Calculated properties

1. GaN, K_Ga, spin-polarized, total moment 1 μB at charge state -1 and 0 μB at charge state -2: r2SCAN meta-GGA (remark: this method missed its lab check) transition level above valence band (-1/-2) 1.13 eV, transition level below conduction band (-1/-2) 1.23 eV
2. alpha-Ga2O3 in R-3c, Cu on Ga's site: r2SCAN with HSE06 band edges (remark: less sure for a partly filled d or f shell; the host's gap may be too narrow; this method missed its lab check) transition level above valence band (+1/0) 0.95 eV, transition level below conduction band (+1/0) 3.68 eV, transition level above valence band (0/-1) 2.77 eV, transition level below conduction band (0/-1) 1.87 eV
3. zircon (O4SiZr), Y_Si: G0W0@r2SCAN + r2SCAN relaxation energies (remark: the carriers may be the host's own; a charge may not be stable; less sure for a partly filled d or f shell; the host's gap may be too narrow; the carriers probably lie mostly on the host's atoms; not converged with the cell's size; not checked against measurements) transition level above valence band (+3/+2) 0.69 eV
4. zinc-blende AlAs in F-43m, H on As's site: DD-RSH-CAM transition level above valence band (+2/0) 0.96 eV, transition level below conduction band (+2/0) 1.28 eV
5. Nb_Se in free-standing monolayer 2H-WSe2: dielectric-dependent range-separated hybrid r2SCAN (remark: such values missed their lab check) transition level above valence band (+1/0) 1.05 eV, transition level below conduction band (+1/0) 1.53 eV, transition level relative to the vacuum level (+1/0) -4.72 eV, transition level above valence band (0/-1) 2.32 eV, transition level below conduction band (0/-1) 0.26 eV, transition level relative to the vacuum level (0/-1) -3.45 eV
6. diamond (C), Cl_C: r2SCAN with HSE06 band edges (remark: a charge may not be stable; the host's gap may be too narrow) transition level above valence band (-1/-2) 5.25 eV, transition level below conduction band (-1/-2) 0.05 eV
7. beta-Si3N4 in P63/m, B on Si's site next to interstitial H, net spin 0 μB at charge 0 and 1 μB at charge -1, in a metastable form at charge -1: HISS (remark: it has rearranged away from the named sites; one charge is never the lowest (negative U); this method missed its lab check) transition level above valence band (0/-1) 5.79 eV, transition level below conduction band (0/-1) 0.84 eV
8. InP, Va_In, spin-polarized, total moment 2 μB at charge state -1 and 1 μB at charge state -2: r2SCAN meta-GGA (remark: the same atoms are lower as another defect; the spin is unsure; this method missed its lab check) transition level above valence band (-1/-2) 0.46 eV, transition level below conduction band (-1/-2) 0.57 eV